Calculated properties

C1 Si1 (F-43m, No. 216), under equibiaxial tensile strain in the (100) plane, relaxed along the normal by DFT-r2SCAN => interatomic distance of the most elongated Si-C neighbor pair at 22% applied biaxial strain 2.088 angstrom, interatomic distance of the most elongated Si-C neighbor pair at 24% applied biaxial strain 2.108 angstrom, interatomic distance of the most elongated Si-C neighbor pair at 26% applied biaxial strain 2.129 angstrom, interatomic distance of the most elongated Si-C neighbor pair at 28% applied biaxial strain 2.147 angstrom, interatomic distance of the most elongated Si-C neighbor pair at 30% applied biaxial strain 2.165 angstrom, interatomic distance of the most elongated Si-C neighbor pair at 32% applied biaxial strain 2.141 angstrom